First-principles data

Within DD-PBE0 on HSE06 geometries, a F–Zn defect pair (F(i)–Zn(Si)) in c-Si (charge +1, spin 1, about Cs symmetry, nucleus: Si with 3 Si at 2.32 to 2.34 Å and 1 Zn at 2.44 Å, with the most spin) (remark: the ground state is unsure; not fully relaxed; sensitive to the k-mesh) is found to have a net unpaired spin inside the atomic Voronoi polyhedron of 0.215 electrons.